Computed values

Compound; Symmetry; Method; Formation energy [eV/atom]
Cs3AcPu2Te6; C2/m; r2SCAN+rVV10; -1.57
C18H26; P-1; r2SCAN+rVV10; -0.08
Sc2Cu2Al; P4/mbm; r²SCAN; -0.38
YScGeO5; C2/c; r²SCAN; -3.10